First-principles data

YTi2Ir2 (space group I4/mmm) / r²SCAN / shear modulus 36.6 GPa / Young's modulus 102 GPa / Poisson ratio 0.39 / density 9.85 g/cm³ / hydrostatic bulk modulus 156 GPa / universal anisotropy index 0.52
SrMg2InSn (space group I4mm) / r²SCAN / shear modulus 29.6 GPa / Young's modulus 71.8 GPa / Poisson ratio 0.21 / density 4.40 g/cm³ / hydrostatic bulk modulus 41.4 GPa / universal anisotropy index 0.11
PbPtTeO6 (space group P-31c) / r²SCAN / shear modulus 45.8 GPa / Young's modulus 121 GPa / Poisson ratio 0.32 / density 8.02 g/cm³ / hydrostatic bulk modulus 100 GPa / universal anisotropy index 0.74
Cs2Sc2Sb2S (space group I4/mmm) / r2SCAN+rVV10 / shear modulus 16.8 GPa / Young's modulus 42.5 GPa / Poisson ratio 0.26 / density 4.48 g/cm³ / hydrostatic bulk modulus 26.1 GPa / universal anisotropy index 4.9
Hf6Sn2Si (space group P-62m) / r²SCAN / shear modulus 73.3 GPa / Young's modulus 185 GPa / Poisson ratio 0.26 / density 11.8 g/cm³ / hydrostatic bulk modulus 128 GPa / universal anisotropy index 0.20
CuSc5Se4 (space group I4/m) / r²SCAN / shear modulus 50.6 GPa / Young's modulus 126 GPa / Poisson ratio 0.24 / density 4.98 g/cm³ / hydrostatic bulk modulus 81.3 GPa / universal anisotropy index 0.51
Ti2InSb3 (space group P-4m2) / r²SCAN / shear modulus 51.4 GPa / Young's modulus 129 GPa / Poisson ratio 0.25 / density 7.26 g/cm³ / hydrostatic bulk modulus 87.0 GPa / universal anisotropy index 0.53
SrAu2F8 (space group I422) / r²SCAN / shear modulus 12.9 GPa / Young's modulus 34.1 GPa / Poisson ratio 0.32 / density 5.78 g/cm³ / hydrostatic bulk modulus 31.8 GPa / universal anisotropy index 0.53
KPr(SO4)2 (space group P-1) / r²SCAN / shear modulus 27.0 GPa / Young's modulus 68.7 GPa / Poisson ratio 0.27 / density 3.86 g/cm³ / hydrostatic bulk modulus 48.7 GPa / universal anisotropy index 1.0 [experiment: density 3.9 g/cm³ (X-ray density)]
CaFeGe2O6 (space group C2/c) / r2SCAN+U / shear modulus 41.9 GPa / Young's modulus 111 GPa / Poisson ratio 0.33 / density 4.60 g/cm³ / hydrostatic bulk modulus 106 GPa / universal anisotropy index 0.82
Y5MgS6 (space group C2/m) / r²SCAN / shear modulus 50.0 GPa / Young's modulus 128 GPa / Poisson ratio 0.28 / density 4.44 g/cm³ / hydrostatic bulk modulus 95.0 GPa / universal anisotropy index 1.6
Ti4ZnGaN2 (space group P-6m2) / r²SCAN / shear modulus 113 GPa / Young's modulus 275 GPa / Poisson ratio 0.22 / density 5.69 g/cm³ / hydrostatic bulk modulus 162 GPa / universal anisotropy index 0.05